Computed values

Sc3GeS2 in #164 | r2SCAN | formation energy: -1.75 eV atom⁻¹
2H-YCuO2 in P63/mmc, H substituting for O, 1 in 16 | PBEsol | calculated max. energy gap near E_F: 2.268 eV | calculated occupied-unoccupied gap: 0.000 eV; vs measured: undoped YCuO2 (phase not stated): optical gap 3.5 eV
YAg7Al5 in C2, neutral Ag-on-Al antisite (site 3 of 3), 26-atom cell | LDA | density of states within about 0.4 eV of the Fermi energy: 0.329 states/eV per atom
La6RhSn2 in #157, neutral V_La (12-fold site), 27-atom cell | PBEsol | density of states within about 0.4 eV of the Fermi energy: 1.177 states/eV per atom
Co6Al5Ge in #65, Cu_Co (14-fold site), 8.33% Cu | r2SCAN | a: 4.037 Å | lattice constant b: 12.09 Å | lattice constant c: 5.697 Å | mean dopant-site bond length (CN = 14): 2.655 Å | change in average atomic volume: 1.735 %
SnGeSi4 in #164 | OFR2 | density of states within about 0.4 eV of the Fermi energy: 0.102 states/eV per atom
Co5InAl4(110) surface in #123, 8.0 Å film | rVV10 | work function Φ: 4.92 eV
CaRu2Ga3 in Cmcm, Au substituting for Ru, 1 in 8 | r2SCAN | substitution energy E_sub: -0.19 eV